HSE06+D3 run on BiNO2F6 (Cmmm), external pressure of 6 GPa finished: average volume per atom = 12.1 Å³ per atom
SOGGA run on CsNaHgF6 (P312) finished: average volume per atom = 20.8 Å³ per atom